Simulation summary

Compound  Space group  System  Functional  Remark  ¹⁴N Fermi contact hyperfine constant [MHz]  ¹⁴N anisotropic hyperfine constant b (A∥ = a + 2b) [MHz]
wurtzite aluminum nitride  P6$_{3}$mc, No. 186  zinc on the aluminum site, charge +1, spin 1, about Cs symmetry, nucleus: N with 3 Al at 1.91 Å and 1 Zn at 2.15 Å, with the most spin, mean of 2 alike  r²SCAN on HSE06 geometries  in a test radical the isotropic part was over 25% off the all-electron value  14.0  11.2